First-principles data

DFT-PBE gives intermetallic MnCoSn4 in I422 (remark: not the ground state) a formation enthalpy of -0.01 eV per atom.
PBE+rVV10L predicts that the aluminum hafnium carbide Al4Hf3C6 in R-3m (remark: doubtful: it includes the strain energy of another functional's geometry) has a formation enthalpy of -0.54 eV per atom.
DFT (r2SCAN) gives the hafnium molybdenum silicide HfMoSi4 in Cmme a formation enthalpy of -0.33 eV per atom.
PBE+U predicts that Gd3CrSb5 in P63/mcm has a formation enthalpy of -0.66 eV per atom.
PBE+D3(BJ) predicts that 6H-SiC in P63mc (P63mc (form 2) before relaxation) (remark: doubtful: it includes the strain energy of another functional's geometry) has a formation enthalpy of -0.30 eV per atom. In the lab, SiC (P63mc) shows a formation enthalpy of -65.2 kJ/mol (6H, 298 K).
SCAN gives In3N2As in Imm2 (remark: doubtful: it includes the strain energy of another functional's geometry) a formation enthalpy of -0.04 eV per atom.
PET-MAD-S 1.6 (machine-learned potential) gives ordered ZnS0.5Se0.5 in F-43m a formation enthalpy of -0.94 eV per atom.
r²SCAN+D3(BJ) predicts that GeSn4C in Imm2 (remark: doubtful: it includes the strain energy of another functional's geometry) has a formation enthalpy of 0.52 eV per atom.
PET-OMat-S (machine-learned potential) predicts that the barium iron selenide BaFe2Se3 in Cmcm has a formation enthalpy of -0.82 eV per atom.
DFT (r2SCAN) predicts that the cesium mercury nickel fluoride Cs4HgNi3F12 in R-3m has a formation enthalpy of -2.52 eV per atom.
DFT (r2SCAN) predicts that Ba2GeMoO6 in P4/mmm (remark: doubtful: it includes the strain energy of another functional's geometry) has a formation enthalpy of -2.45 eV per atom.
DFT (LDA) predicts that the lanthanum germanide LaGe3 in Pm-3m has a formation enthalpy of -0.51 eV per atom.
DFT-PBEsol predicts that TiSn2SiO8 in Cmm2 has a formation enthalpy of -2.31 eV per atom.
PET-OMAD-S+D3(BJ) (machine-learned potential) gives Mg2Cd3Hg3Se8 in P222 a formation enthalpy of -0.51 eV per atom.
LAK predicts that intermetallic NbRuIrCo in Pmmm has a formation enthalpy of -0.22 eV per atom.
PBE+D3(BJ) predicts that WTiS2Se2 in P3m1 has a formation enthalpy of -0.92 eV per atom.